1. tetragonal Au2PdLiO4 (P42/mmc): r2SCAN density 9.71 g/cm³, energy above competing phases 106 meV/atom, cohesive energy 3.59 eV/atom, states at Fermi level 0.28 per eV per atom
2. La2Cu4Ge3As (P4mm), (103) surface: the study of adsorption in HSE06+D4 (starting from r²SCAN's structures) adsorption energy of HCOO by HSE06+D4 -2.73 eV
3. Ca3Al2O6 (R-3): r2SCAN shear modulus 55 GPa, Young's modulus 143 GPa; vs measured: Ca3Al2O6 (Pa-3): Young's modulus 145 GPa
4. awaruite (Ni3Fe), (100)-oriented surface: r2SCAN surface energy 2.61 J/m2